Computed values

With DFT-HSE06, we obtain for CsDyO2 (P6_3/mmc, No. 194) (remark: 4f levels left out) a calculated bandgap of 4.18 eV.
With DFT-r2SCAN, we obtain for a neutral O vacancy in PaVO5 (Pbcm) a vacancy-induced change in total magnetic moment of 1.92 μ_B.
Calculations on Ca2Al2SiO7 (P2_12_12_1, No. 19) with DFT-r2SCAN yield a formation energy from the elements of -3.32 eV atom⁻¹. Experimentally, Ca2Al2SiO7 (gehlenite, P-421m) has a formation enthalpy of -945.55 kcal/mol (298 K).
With DFT-r2SCAN, we obtain for CsCuZrSe3 (Cmcm, No. 63) a net magnetic moment μ of 0.00 μB per atom.
Calculations on a (011)-oriented La5Tl2 surface (Pnma, No. 62) with DFT-r2SCAN yield an adsorption energy of the undissociated CH4 molecule with the r²SCAN meta-GGA of -0.20 eV.
Calculations on SbAsSe3 (P2_1/c, No. 14) with HSE06+D3 yield a formation energy from the elements of -0.18 eV atom⁻¹.
With DFT-HSE06, we obtain for Ba2SnB6S12 (R-3, No. 148) a calculated bandgap of 2.34 eV.
Calculations on TiSn3O8 (Cmmm, No. 65) with DFT-r2SCAN yield a density of 6.31 g/cm^3, an energy above the lowest-energy combination of other phases of 26 meV/atom and a cohesion energy of 5.31 eV atom⁻¹.
With r2SCAN+U, we obtain for Sr2Ca4Mn5TiO18 (P-3) a density of 4.90 g/cm^3 and an energy above the lowest-energy combination of other phases of 24 meV/atom.
With DFT-r2SCAN, we obtain for W5Ge3 (I4/mcm, No. 140) a compression modulus of 256 GPa.
Calculations on a (0001)-oriented Mg2AuO2Cl surface (R-3m, No. 166) with DFT-r2SCAN yield an E_surf of 0.41 J m-2.
Calculations on Cu16Ta3Nb12WO48 (C2, No. 5) with DFT-r2SCAN yield a compression modulus of 54 GPa.
Calculations on Cs2W3O8F4 (C2, No. 5) with r2SCAN+rVV10 yield a density of 5.81 g/cm^3, an energy above the lowest-energy combination of other phases of 28 meV/atom and a cohesion energy of 5.75 eV atom⁻¹.
Calculations on a (40-1)-oriented monoclinic AlNbO4 surface with DFT-r2SCAN yield an E_surf of 0.90 J m-2.
With the study of doping limits (r2SCAN, against HSE06's band edges), we obtain for TeO3 (Im-3, No. 204) a p-type doping limit above the VBM of 1.24 eV and an E_CBM − E_pin for n-type doping of -2.13 eV.
Calculations on Cu2GaS3 (Imm2) with DFT-r2SCAN yield a formation energy from the elements of -0.58 eV atom⁻¹.